DFT results

lead tetroxide (space group Pbam), biaxially strained by +1% in the (001) plane, cell otherwise fixed; MACE-MPA-0+D3(BJ) (machine-learned potential); E_strained − E_unstrained 1.004 meV per atom; average in-plane normal stress (+ tensile, − compressive) 0.901 GPa
SC16 gallium monoarsenide (space group Pa-3), under uniaxial strain of -4.5% in the [111] direction, other dimensions fixed; PET-MAD-S 1.6 (machine-learned potential); E_strained − E_unstrained 18.39 meV per atom; uniaxial stress (tension positive) -6.423 GPa
LaOS (space group Cmce), biaxially strained by -3.6% in the (010) plane, cell otherwise fixed; DFT-r2SCAN; E_strained − E_unstrained 37.65 meV per atom; average in-plane normal stress (+ tensile, − compressive) -9.112 GPa
Hg5MgSeTe5 (space group P3m1), under uniaxial strain of -2.25% in the [1-100] direction, other dimensions fixed; LAK; E_strained − E_unstrained 3.247 meV per atom; uniaxial stress (tension positive) -1.332 GPa